Relaxed structures from a DFT study of the reaction O-H* + ZnEt2 → O-ZnEt* + C2H6 (first ligand exchange) on hydroxylated α-Al2O3(0001), with 5.1 terminal OH and 5.1 bridging OH per nm²

They can include metastable forms, forms that only their symmetry keeps from distorting, and reference structures, such as a clean host or a free molecule. Many lattices were held, and may come from another functional. Learned potentials proposed many of the starting structures, and made any amorphous part.

A slab (56 Al, 2 C, 32 H, 98 O and 1 Zn atoms), relaxed in r2SCAN+rVV10 with the first 56 atoms held:
189
Lattice="12.5758 0 0 -6.2879 10.891 0 0 0 30" pbc="T T F"
H 12.078 0.427 6.001
H 7.579 1.984 6.002
H 3.086 3.545 6.004
H -1.402 5.098 6.001
H 6.686 6.653 6.001
H 2.189 8.203 6
H -2.3 9.76 6
O 7.993 1.371 6.608
O 3.509 2.935 6.608
O -0.982 4.489 6.608
O 7.103 6.043 6.608
O 2.608 7.595 6.608
O -1.886 9.149 6.608
O 6.199 10.703 6.608
H 1.772 1.181 8.071
H 9.855 2.739 8.071
H 5.361 4.297 8.069
H 0.868 5.855 8.068
H -3.622 7.409 8.069
H 4.464 8.963 8.069
H -0.028 10.52 8.068
Al 7.934 1.521 8.303
Al 3.443 3.078 8.303
Al -1.048 4.634 8.303
Al 7.036 6.189 8.303
Al 2.545 7.744 8.303
Al -1.947 9.3 8.302
Al 6.138 10.856 8.303
O 1.209 1.086 8.858
O 9.294 2.642 8.858
O 4.803 4.198 8.859
O 0.311 5.755 8.858
O -4.18 7.31 8.858
O 3.904 8.866 8.857
O -0.588 10.422 8.857
O 10.981 0.625 9.012
O 3.784 1.529 9.038
O 6.489 2.181 9.012
O -0.707 3.085 9.038
O 1.997 3.737 9.012
O 7.378 4.64 9.038
O -2.493 5.293 9.012
O 2.887 6.196 9.038
O 5.591 6.849 9.012
O -1.605 7.752 9.038
O 1.1 8.405 9.012
O 6.479 9.307 9.038
O -3.392 9.96 9.012
O 1.988 10.864 9.038
Al 5.336 1.127 9.858
Al 0.845 2.683 9.858
Al 8.929 4.239 9.858
Al 4.438 5.795 9.858
Al -0.054 7.351 9.858
Al -4.545 8.906 9.858
Al 3.54 10.462 9.858
Al 2.732 0.52 10.205
Al 10.818 2.075 10.203
Al 6.324 3.632 10.199
Al 1.832 5.189 10.2
Al -2.659 6.746 10.198
Al 5.425 8.301 10.2
Al 0.934 9.856 10.2
O 4.302 0.083 11.101
O 6.743 0.551 11.119
O 9.61 0.964 11.139
O -0.181 1.633 11.106
O 2.253 2.105 11.134
O 5.113 2.519 11.143
O 7.897 3.191 11.094
O 10.339 3.661 11.125
O 0.629 4.074 11.142
O 3.402 4.747 11.101
O 5.843 5.215 11.121
O 8.707 5.63 11.136
O -1.087 6.305 11.093
O 1.354 6.774 11.123
O 4.215 7.187 11.136
O 6.997 7.862 11.095
O -3.138 8.328 11.122
O -0.275 8.742 11.136
O 2.51 9.417 11.094
O 4.95 9.884 11.128
O -4.767 10.302 11.14
Al 8.066 1.558 11.947
Al -0.91 4.675 11.945
Al 7.167 6.228 11.947
Al 2.678 7.786 11.95
Al 12.564 -0.001 11.962
Al 3.576 3.116 11.962
Al -1.812 9.336 11.967
Al 5.394 1.033 12.454
Al 0.917 2.577 12.468
Al 8.997 4.147 12.452
Al 4.503 5.703 12.454
Al 0.008 7.264 12.454
Al -4.478 8.807 12.452
Al 3.613 10.367 12.457
O 8.362 0.076 13.266
O 11.23 0.494 13.284
O 3.848 1.643 13.288
O 6.725 2.042 13.283
O 9.169 2.515 13.31
O -0.626 3.187 13.27
O 2.231 3.588 13.319
O 4.67 4.073 13.314
O 7.454 4.738 13.264
O -2.255 5.161 13.279
O 0.183 5.631 13.303
O 2.963 6.299 13.268
O 5.827 6.711 13.273
O 8.272 7.175 13.302
O -1.522 7.865 13.276
O 1.341 8.27 13.279
O 3.784 8.736 13.314
O 6.569 9.417 13.279
O -3.166 9.81 13.277
O -0.701 10.292 13.291
O 1.112 0.964 13.367
Al 10.741 2.078 14.206
Al 6.246 3.631 14.205
Al 1.751 5.201 14.206
Al -2.731 6.755 14.208
Al 5.358 8.294 14.223
Al 0.861 9.848 14.197
Al 2.708 0.468 14.26
Al 8.143 1.471 14.54
Al -0.863 4.597 14.531
Al 7.238 6.134 14.534
Al 2.749 7.697 14.546
Al 3.635 3.034 14.561
Al -1.76 9.296 14.585
Al -6.232 10.808 14.561
O 7.006 0.408 15.401
O 9.691 1.067 15.37
O 5.194 2.62 15.363
O -2.001 3.533 15.397
O 0.691 4.205 15.354
O 6.086 5.083 15.398
O 8.786 5.731 15.366
O 1.587 6.649 15.395
O 4.292 7.284 15.374
O -2.894 8.187 15.403
O -0.193 8.858 15.376
O 5.18 9.756 15.399
O -4.704 10.402 15.443
O 7.766 3.063 15.542
O -1.217 6.183 15.546
O 6.855 7.735 15.49
O 2.382 9.288 15.55
O -2.171 10.865 15.471
O -0.324 1.514 15.564
O 2.497 1.99 15.552
O 3.274 4.629 15.553
Al 5.484 0.998 15.962
Al 0.968 2.688 16.128
Al 9.123 4.184 16.105
Al 4.643 5.743 16.111
Al 0.139 7.305 16.105
Al -4.341 8.819 16.111
Al 3.735 10.408 16.109
H 11.669 1.418 16.338
H 7.19 2.956 16.318
H -1.779 6.084 16.334
H 6.376 7.63 16.332
H 1.812 9.191 16.333
H 2.723 4.544 16.35
Zn 3.058 0.701 17.224
O 5.203 1.179 17.668
O 0.808 2.913 17.805
O 9.046 4.315 17.803
O 4.536 5.838 17.808
O 0.07 7.442 17.803
O -4.638 8.653 17.782
O 3.675 10.559 17.806
H 5.486 0.544 18.33
H -4.175 8.03 18.343
H 9.503 3.72 18.398
H 5.01 5.268 18.412
H 0.485 6.819 18.4
H 4.091 9.935 18.402
H 1.068 2.271 18.467
H 1.318 0.342 19.07
C 2.408 0.457 19.053
H -3.504 10.363 19.348
H 2.552 2.531 19.797
C 2.893 1.52 20.042
H 3.985 1.569 20.073
H 2.549 1.303 21.06

A slab (56 Al, 2 C, 32 H, 98 O and 1 Zn atoms), relaxed in r2SCAN+rVV10 with the first 56 atoms held:
189
Lattice="12.5758 0 0 -6.2879 10.891 0 0 0 30" pbc="T T F"
H 12.078 0.426 6.001
H 7.579 1.984 6.002
H 3.086 3.545 6.004
H -1.402 5.098 6.001
H 6.686 6.653 6.001
H 2.189 8.203 6
H -2.3 9.76 6
O 7.993 1.37 6.608
O 3.509 2.935 6.608
O -0.982 4.489 6.608
O 7.103 6.042 6.608
O 2.608 7.594 6.608
O -1.886 9.149 6.608
O 6.199 10.703 6.608
H 1.772 1.181 8.071
H 9.855 2.739 8.071
H 5.36 4.297 8.069
H 0.868 5.855 8.068
H -3.622 7.409 8.068
H 4.464 8.963 8.068
H -0.028 10.52 8.068
Al 7.934 1.521 8.303
Al 3.443 3.078 8.302
Al -1.048 4.634 8.303
Al 7.036 6.189 8.303
Al 2.545 7.744 8.302
Al -1.947 9.3 8.302
Al 6.138 10.856 8.303
O 1.209 1.086 8.858
O 9.294 2.642 8.858
O 4.803 4.198 8.859
O 0.311 5.755 8.858
O -4.18 7.31 8.858
O 3.904 8.866 8.857
O -0.588 10.422 8.856
O 10.981 0.625 9.012
O 3.784 1.529 9.038
O 6.489 2.181 9.012
O -0.707 3.085 9.038
O 1.997 3.737 9.012
O 7.378 4.64 9.038
O -2.493 5.293 9.012
O 2.887 6.196 9.038
O 5.591 6.848 9.012
O -1.605 7.752 9.038
O 1.1 8.405 9.012
O 6.479 9.307 9.038
O -3.392 9.96 9.012
O 1.988 10.864 9.038
Al 5.336 1.127 9.858
Al 0.844 2.683 9.858
Al 8.929 4.239 9.858
Al 4.438 5.794 9.858
Al -0.054 7.351 9.858
Al -4.545 8.906 9.858
Al 3.54 10.462 9.858
Al 2.732 0.523 10.203
Al 10.814 2.076 10.204
Al 6.325 3.629 10.202
Al 1.834 5.186 10.203
Al -2.658 6.745 10.196
Al 5.423 8.3 10.199
Al 0.936 9.859 10.2
O 4.302 0.081 11.097
O 6.744 0.547 11.124
O 9.608 0.958 11.137
O -0.186 1.636 11.107
O 2.252 2.104 11.135
O 5.113 2.519 11.137
O 7.898 3.191 11.094
O 10.34 3.665 11.12
O 0.624 4.074 11.143
O 3.405 4.744 11.104
O 5.84 5.214 11.117
O 8.71 5.636 11.13
O -1.087 6.305 11.097
O 1.354 6.77 11.127
O 4.214 7.187 11.135
O 6.998 7.864 11.093
O -3.136 8.334 11.124
O -0.273 8.742 11.137
O 2.508 9.416 11.096
O 4.95 9.883 11.131
O -4.767 10.301 11.144
Al -0.917 4.673 11.95
Al 7.165 6.223 11.93
Al 2.681 7.785 11.947
Al -1.809 9.344 11.948
Al 12.557 0.004 11.963
Al 8.067 1.558 11.973
Al 3.586 3.113 11.967
Al 8.984 4.136 12.449
Al -4.477 8.821 12.446
Al 5.408 1.041 12.46
Al 0.916 2.583 12.466
Al 4.506 5.677 12.465
Al 0.016 7.258 12.452
Al 3.601 10.378 12.456
O 8.364 0.083 13.284
O 11.226 0.487 13.295
O 1.093 0.949 13.349
O 3.863 1.631 13.274
O 6.719 2.032 13.282
O 9.194 2.5 13.272
O -0.628 3.184 13.285
O 2.233 3.603 13.296
O 4.691 4.065 13.345
O 7.452 4.759 13.251
O -2.266 5.152 13.285
O 0.177 5.625 13.315
O 2.964 6.295 13.277
O 5.818 6.721 13.262
O 8.269 7.198 13.3
O -1.524 7.857 13.266
O 1.337 8.269 13.284
O 3.774 8.741 13.311
O 6.568 9.419 13.285
O -3.161 9.825 13.298
O -0.707 10.289 13.306
Al 2.679 0.517 14.241
Al 10.726 2.075 14.203
Al 1.748 5.186 14.21
Al -2.736 6.745 14.187
Al 5.338 8.304 14.187
Al 0.869 9.873 14.21
Al 6.312 3.591 14.337
Al 7.207 6.138 14.488
Al 2.733 7.693 14.541
Al -1.726 9.262 14.537
Al 8.125 1.527 14.591
Al 3.65 3.029 14.552
Al -0.864 4.576 14.55
Al -6.233 10.808 14.569
O 6.997 0.405 15.419
O 9.701 1.071 15.388
O 2.484 1.971 15.408
O 5.152 2.629 15.424
O 7.745 3.066 15.444
O -2.03 3.542 15.426
O 0.689 4.184 15.383
O 6.084 5.123 15.416
O 8.75 5.785 15.364
O 1.586 6.639 15.408
O 4.286 7.299 15.376
O -2.869 8.198 15.396
O -0.189 8.841 15.38
O 5.184 9.751 15.415
O -1.232 6.171 15.531
O 6.823 7.742 15.47
O 2.374 9.285 15.54
O -4.687 10.375 15.466
O -2.092 10.867 15.506
O -0.309 1.515 15.579
O 3.265 4.627 15.579
Al 8.988 4.15 15.959
Al -4.357 8.763 16.034
Al 5.583 1.111 16.137
Al 1.047 2.64 16.111
Al 4.624 5.747 16.102
Al 0.125 7.283 16.1
Al 3.721 10.404 16.101
H 6.236 7.644 16.239
H 11.657 1.437 16.332
H 2.677 4.533 16.348
H -1.788 6.032 16.316
H 1.787 9.209 16.312
H -2.584 10.767 16.336
O 9.029 4.679 17.691
O -4.412 8.194 17.716
O 5.284 0.979 17.822
O 1.044 2.807 17.816
O 4.662 5.95 17.808
O 0.007 7.344 17.808
O 3.63 10.494 17.809
H 5.805 0.393 18.373
H 1.597 2.262 18.376
H 9.226 4.037 18.381
H 4.93 5.245 18.399
H 0.484 6.722 18.359
H 3.902 9.772 18.377
Zn 8.05 6.207 18.468
H -4.739 8.718 18.451
H 6.173 6.879 19.968
C 7.14 6.414 20.186
H 6.919 5.425 20.601
H -4.42 8.254 20.827
C 7.931 7.248 21.197
H -3.685 6.789 21.449
H 7.377 7.375 22.135
